1. amorphous In-Ga-Zn oxide (In:Ga:Zn = 1:2:1), O atom (bonded to 1 In and 2 Ga; 3.68 Å from the defect) at an O vacancy holding one H (charge +1; as H on metal; the missing O was bonded to 1 In and 2 Ga; nearest metals Ga at 1.8 Å, Ga at 2.2 Å, In at 3.3 Å, In at 3.4 Å and Ga at 3.5 Å): DFT-r2SCAN (remark: such values missed their lab check; a learned potential made the glass) ¹⁷O C_Q 5.37 MHz, asymmetry parameter of the nuclear quadrupole interaction 0.79
2. substitutional hafnium on the silicon site in the vicinity of the polar-face 4H-SiC/SiO<sub>2</sub> interface, 2.5 Å into the amorphous SiO2 from interface 2, the C face, (000-1), of 4H-SiC against SiO2, at a site bonded to 1 C + 3 O, Fermi level at the VBM of 4H-SiC, against hcp Hf and Si: DFT-HSE06 (remark: one site in one model; includes a wider rearrangement of the stack; its rebonding leaves an atom further out short of a bond; a hybrid's energy for a metal is a doubtful reference; not checked against measurements) defect formation energy in charge state +2 -1.39 eV, defect formation energy in charge state +1 -1.43 eV, defect formation energy in charge state 0 0.25 eV, defect formation energy in charge state -1 1.58 eV, defect formation energy in charge state -2 4.11 eV
3. Ru(tmm)(CO)2 adsorbed on Al/Ru-terminated RuAl(110), tmm: trimethylenemethane: rev-vdW-DF2 (remark: this method missed its lab check) formation energy ΔE<sub>f</sub> with respect to solid ruthenium and gaseous CH<sub>4</sub>, H<sub>2</sub>O and H<sub>2</sub> 5.34 eV
4. the reaction BH3* → BH2* + H* on Ir(111) precovered with 3.1 acac per nm², 1.61 nm² cell, acac: acetylacetonate: harmonic transition-state theory on r²SCAN+rVV10//rev-vdW-DF2 (remark: the same calculation in rev-vdW-DF2 missed its lab check on clean surfaces' barriers; the layer has a lower arrangement that the search missed; the search may have missed a lower arrangement of the layer; any barrier to entering the layer is left out; no saddle was found on the path; further bonds break past the saddle) base-10 logarithm of the reaction probability per incident gas molecule at 300 °C, if not blocked by the layer 0.0
5. the reaction CH3CH(CH2)NC(CH2)NCH(CH3)CH3* → CH3CH(CH3)NC(CH2)NCH(CH2)CH2* + H* on Ni/Si-terminated NiSi(010) (axes b < a < c): r²SCAN+rVV10//rev-vdW-DF2 (remark: not checked against measurements; the surface itself rearranges) ΔE<sub>rxn</sub> (species adsorbed separately) 0.23 eV
6. the aqueous equilibrium [Sc(C3H3O4)(H2O)5]²⁺ ⇌ [Sc(C3H2O4)(H2O)4]⁺ + H2O + H⁺, ligand, in any protonation state: malonate: ωB97M-V/SMD//B3LYP-D4 with 12 explicit outer waters (remark: this method missed its lab check; the method's mean absolute error on like measurements is 1.6 log units) negative base-10 logarithm of the acid dissociation constant at 25 °C -2.5, standard molar Gibbs energy of reaction at 25 °C -14.1 kJ mol⁻¹
7. amorphous Si<sub>3</sub>N<sub>4</sub> bearing fluorine and NH in a rearranged geometry, one impact of a neutral 15 eV Ar atom, normal incidence, aim point 0.1 Å from the highest-lying Si, line–atom distances 0.69 Å (F, 0.6 Å above top) and 0.10 Å (Si, 0.8 Å below top), 0 K slab, at the peak of the force on the projectile: r²SCAN+rVV10 on r²SCAN geometries (remark: not checked against measurements; one trajectory, not a mean; a learned potential made the glass) E<sub>pot</sub> − E<sub>pot</sub>(slab at rest, projectile at ∞) 4.89 eV
8. the reaction Co(iPr-dad)2* → Co(iPr-dad)* + iPr-dad* on Si-terminated CoSi2(111) precovered with 6.1 H per nm², 1.49 nm² cell, iPr-dad: 1,4-diisopropyl-1,4-diazabutadiene: harmonic transition-state theory on rev-vdW-DF2 (remark: this method missed its lab check on clean surfaces' barriers; a structure isn't fully relaxed; may be too fast, as any rise to the separated fragments isn't counted) log10(k<sub>1</sub>/s⁻¹), forward step, T = 200 °C -0.2, log10(k<sub>1</sub>/s⁻¹), forward step, T = 300 °C 2.0, log10(k<sub>1</sub>/s⁻¹), forward step, T = 400 °C 3.5
9. zinc-blende InP, substitutional Si on the In site neighboring a P vacancy, charge +1, spin 1/2, about Cs symmetry, nucleus: P with 4 In at 2.55 to 2.57 Å, 6.28 Å from the atom with the most spin, mean of 2 alike: DD-PBE0 on HSE06 geometries site spin magnetisation (Voronoi-cell integration) 0.019 electrons
10. In-Ga-Zn oxide (amorphous, 10:1:1 metal atomic ratio), Ga atom (bonded to 5 O; 3.99 Å from the defect) at an O vacancy with one H 3.6 Å away (charge -1; as H on metal; the missing O was bonded to 3 In and 1 Zn; the metals nearest to the vacant site are In at 1.7 Å, In at 2.0 Å, In at 2.3 Å, In at 3.5 Å and In at 3.9 Å): DFT-r2SCAN (remark: not checked against measurements; a learned potential made the glass; it may ionize in a larger cell; metals trap two of the electrons, and in HSE06 such forms are almost never as stable as charge +1; without the cell's charged background, about 0.2 eV higher per unit of positive charge; with the core hole its sign may differ) Ga 1s BE shift (initial state only) vs. mean Ga BE of the defect-free film 0.30 eV, initial-state ΔBE(Ga 1s) vs. the same atom without the defect 0.06 eV
11. amorphous In-Ga oxide (In:Ga = 1:5), O atom (neighbours Ga at 1.88 Å (which has 4 O), Ga at 1.88 Å (4 O), Ga at 1.94 Å (4 O); 2.22 Å from the defect) at an O vacancy (charge +2; the missing O was bonded to 2 In and 2 Ga; nearest metals Ga at 1.7 Å, Ga at 2.2 Å, In at 2.5 Å, In at 2.9 Å and Ga at 3.1 Å), 1 eV broadening, energy scale calibrated to ZnO's measured peak: r²SCAN with half a core hole (remark: not checked against measurements; a learned potential made the glass; includes a lasting rearrangement of the glass) O K-edge XAS peak cross-section (1st of 3 peaks) 1.53 Mb, O K-edge XAS intensity at the top of peak 2 of 3 (as a cross section) 1.11 Mb, oxygen K-edge X-ray absorption cross section at peak 3 of 3 0.50 Mb
12. TaN in Fm-3m, free-standing (100) slab, 3.08 nm thick,, thickness of 14 atomic planes: DFT-r2SCAN (remark: partly reconstructed from the ideal cut) N(E<sub>F</sub>) 0.397 states/(eV atom)
13. VSi<sub>2</sub> in P6<sub>2</sub>22, C40, tension ∥ [10-10], all other σ<sub>ij</sub> = 0: DFT-PBEsol true stress at 1% tensile strain 3.58 GPa, true stress at 2.5% tensile strain 8.35 GPa, true stress at 5% tensile strain 14.8 GPa, true stress at 7.5% tensile strain 19.7 GPa, true stress at 10% tensile strain 23.2 GPa, true stress at 12.5% tensile strain 25.5 GPa
14. step CoCl<sub>2</sub>* → CoCl* + Cl* on Cl-precovered CoSi(100) (Co/Si termination, 8.5 Cl nm⁻²), in-plane cell area 1.17 nm²: rev-vdW-DF2 (remark: this method missed its lab check on clean surfaces' barriers; the surface itself rearranges; the layer rearranges into a higher form than its reference, and a lower one may exist; an adsorbed state may be short-lived; the barrier may be too high, as the path starts above the reactants' lowest state; the products may have a lower form, or attract; only an estimate, as no saddle converged) reverse activation energy relative to the separately adsorbed products 0.48 eV
15. 4H-SiC, substitutional Be on the C site, 4H polytype, charge +1, spin 3/2, on the quasi-cubic site of C, about C3v symmetry, nucleus: C with 4 Si at 1.85 to 1.90 Å, 3.09 Å from the atom with the most spin, mean of 3 alike: r²SCAN on HSE06 geometries (remark: this charge is never the stable one; in a test radical the isotropic part was over 25% off the all-electron value) carbon-13 contact hyperfine coupling 8.85 MHz, ¹³C anisotropic hyperfine parameter b (A∥ = a + 2b) 2.38 MHz
16. Cu in Fm-3m, solute Pt on the (100) surface, unreconstructed, with the step along [011], on the vicinal (9 -1 1) surface with terraces 11.4 Å wide, one Pt per 7.6 Å of step, relative to Pt in place of a top-layer Cu atom in the terrace's middle: RPBE on rescaled PBEsol geometries (remark: not checked against measurements) relative energy of the solute on a step-edge Cu lattice site 0.00 eV, site energy of the solute embedded in the lower terrace in place of a top-layer copper atom at the step foot -0.21 eV, E<sub>site</sub> (solute adatom attached to the step, μ_Cu = E<sub>bulk</sub> per atom) 0.48 eV, terrace adatom site energy E<sub>site</sub> (bulk reference for the extra host Cu atom) 0.88 eV
17. α-cristobalite SiO2(101) with 4.9 single silanols per nm², band of the Si-O stretch of O bonded to B and Si (mixed with the B-Cl stretch of Cl bonded to B; one mode per cell) at the reacting site after the step O-SiMe3* + BCl3 → O-BCl2* + SiMe3Cl (earlier: SiMe3(NMe2) binds at O-H and loses NMe2 as HNMe2), 1.6 nm² cell: DFT-PBEsol (remark: not checked against measurements; the product may have lower forms; rough, from few k-points) infrared intensity per cell, sum of the two in-plane polarizations 36 km/mol
18. (2×1)-reconstructed Si<sub>0.5</sub>Ge<sub>0.5</sub>(100) surface with every dimer atom capped by a single H, after adsorbing 19.6 × 10¹⁴ O atoms/cm², removal of one surface atom as Si(g), surface area of 1.23 nm² per cell: r²SCAN+rVV10 (remark: not checked against measurements; a rebuilt layer, which a real surface needn't reach; an upper bound; one random arrangement of the alloy) ΔE<sub>removal</sub> at the most favorable site found, with any ligands drawn from the surface 8.29 eV
19. wurtzite GaN in P6<sub>3</sub>mc, substitutional B on the Ga site neighboring a F interstitial defect, charge 0, spin 1/2, about Cs symmetry, nucleus: N with 3 Ga at 1.90 to 1.92 Å and 1 F at 2.00 Å, with the most spin: r²SCAN on HSE06 geometries (remark: in a test radical the isotropic part was over 25% off the all-electron value) isotropic hyperfine parameter A<sub>iso</sub> of ¹⁴N 63.1 MHz, dipolar hyperfine coupling T of ¹⁴N (A∥ = A<sub>iso</sub> + 2T) 41.1 MHz
20. monoclinic ZrO2 in P21/c, Hf on Zr's site next to interstitial O, charge -1, spin 1/2, about C1 symmetry, nucleus: Zr with 8 O at 2.07 to 2.33 Å, 2.11 Å from the atom with the most spin: DFT-HSE06 (remark: this charge is never the stable one; the isotropic part lacks core polarization) Zr-91 spin-dipolar hyperfine constant A<sub>dip</sub> (A∥ = A<sub>iso</sub> + 2A_dip) 0.37 MHz
21. Sb:MgZnO<sub>2</sub> (Pmc2₁) at [Sb] = 6.6×10²⁰ cm⁻³, i.e. 3.12% of the Zn sites, ordered alloy, periodic neutral dopants, undoped r2SCAN lattice, site symmetry m, no SOC: DFT-r2SCAN (remark: the same calculation in HSE06 missed its lab check; another form is close in energy, and other methods may prefer it) Fermi energy referenced to the VBM 3.480 eV, increase in the optical gap ΔE<sub>g</sub>,opt 0.829 eV, optical (conductivity) effective mass of electrons 0.489 m_e, bare plasma energy 1.37 eV
22. monoclinic Ga<sub>2</sub>O<sub>3</sub>, substitutional Zn on the Ga site neighboring an O vacancy, charge: 0 e, spin: 1/2, sites: O (CN = 3, mean d(O–Ga) = 1.91 Å) and Ga (CN = 6, mean d(Ga–O) = 2.00 Å), approx. symmetry: C1: PBEsol on HSE06 geometries (remark: this charge is never the stable one) N↑ − N↓ summed over all Ga atoms 0.55 electrons, N↑ − N↓ summed over all O atoms 0.40 electrons, N↑ − N↓ summed over all Zn atoms 0.06 electrons
23. zinc-blende GaAs in F-43m, Ga on As's site, net spin 1 μB at charge -1 and 0 μB at charge -2: DD-r²SCAN + one-dimensional multiphonon theory with HSE06 coupling (remark: such values missed their lab check badly, and real capture can be far faster) direct non-radiative multiphonon capture cross-section for electrons at room temperature, defect initially in charge state -1 3e-19 cm²
24. NbC in Fm-3m, interstitial Sb (Sb<sub>i</sub>) diffusion: optB86b-vdW on r²SCAN geometries (remark: not checked against measurements) energy of the true interstitial relative to the lowest-energy configuration, in which it occupies a host site 3.22 eV